DFT results

r2SCAN+rVV10 run on OSG network (SiCOH) of composition Si22C22O33H66 with as many CH3 groups as silicon atoms, reaction Si-CH3 + H2 → Si-H + CH4 of one molecule with one Si-CH3 bond, molecule alongside but not yet reacted, at one 1.85 Å bond between the attacked Si (bonded to 2 O, 2 C) and the leaving C (bonded to 3 H, 1 Si, at 111°, 111° and 113° to the bond), selected for its low transition state (remark: the glass is a bond-switching model) finished: separation between the Si under attack and the departing C = 1.85 Å, distance between the attacked Si and the attacking H of the molecule = 3.79 Å, distance between the molecule's attacking and transferred hydrogen atoms = 0.75 Å, d(C_leaving–H_transferred) = 3.52 Å
r2SCAN+rVV10 run on Si36N22C28H54 model of a-SiCN:H at 39 at% H, reaction Si-C + H2O → Si-OH + H-C of one molecule with one Si-C bond, at one 1.91 Å bond picked for a low transition state, with the attacked Si bonded to 1 N and 3 C, and the leaving C to 4 Si at angles of 99°, 102° and 108° to the bond, in the product (remark: the glass is a bond-switching model) finished: separation between the Si under attack and the departing C = 3.35 Å, separation between the Si under attack and the incoming molecule's O = 1.62 Å, separation of the migrating hydrogen from the molecule-derived oxygen = 2.34 Å, d(C_leaving–H_transferred) = 1.09 Å
r2SCAN+rVV10 run on organosilicate glass (SiCOH) with 25% of its bridges as Si-CH2-Si (Si32C16O48H32 model), reaction Si-C + H2 → Si-H + H-C of one molecule with one Si-C bond, reactant complex at a single typical site: bond length 1.87 Å, Si under attack with 1 O and 3 C neighbors, departing C with 2 H and 2 Si neighbors at 109°, 110° and 116° to the bond (remark: the glass is a bond-switching model) finished: separation between the Si under attack and the departing C = 1.87 Å, distance between the attacked Si and the attacking H of the molecule = 5.67 Å, distance between the molecule's attacking and transferred hydrogen atoms = 0.74 Å, d(C_leaving–H_transferred) = 4.88 Å
r2SCAN+rVV10 run on hydrogenated amorphous silicon carbide (SiC:H) with 42% H (modelled as Si40C44H60), reaction Si-C + NH3 → Si-NH2 + H-C of one molecule with one Si-C bond, at one 1.91 Å bond picked as typical, with the attacked Si bonded to 4 C, and the leaving C to 1 H and 3 Si at angles of 107°, 111° and 115° to the bond, in the product (remark: the glass is a bond-switching model; other bonds change too) finished: separation between the Si under attack and the departing C = 3.09 Å, separation between the Si under attack and the incoming molecule's N = 1.85 Å, separation of the migrating hydrogen from the molecule-derived nitrogen = 2.06 Å, d(C_leaving–H_transferred) = 1.08 Å
r2SCAN+rVV10 run on hydrogenated amorphous silicon carbonitride (SiCN:H) with 21% H (modelled as Si46N32C26H28), reaction Si-C + HF → Si-F + H-C of one molecule with one Si-C bond, at one 2.03 Å bond picked for a low transition state, with the attacked Si bonded to 2 N and 2 C, and the leaving C to 4 Si at angles of 112°, 121° and 131° to the bond, with the molecule beside it, before it reacts (remark: the glass is a bond-switching model) finished: separation between the Si under attack and the departing C = 2.08 Å, separation between the Si under attack and the incoming molecule's F = 2.80 Å, separation of the migrating hydrogen from the molecule-derived fluorine = 0.97 Å, d(C_leaving–H_transferred) = 1.85 Å
r2SCAN+rVV10 run on methyl-terminated OSG (SiCOH) with Me/Si ≈ 0.67 (Si27C18O45H54 cell), reaction Si-CH3 + HF → Si-F + CH4 of one molecule with one Si-CH3 bond, molecule alongside but not yet reacted, at one 1.83 Å bond between the attacked Si (bonded to 3 O, 1 C) and the leaving C (bonded to 3 H, 1 Si, at 109°, 110° and 113° to the bond), selected for its low transition state (remark: the glass is a bond-switching model) finished: separation between the Si under attack and the departing C = 1.83 Å, separation between the Si under attack and the incoming molecule's F = 3.52 Å, separation of the migrating hydrogen from the molecule-derived fluorine = 0.95 Å, d(C_leaving–H_transferred) = 3.65 Å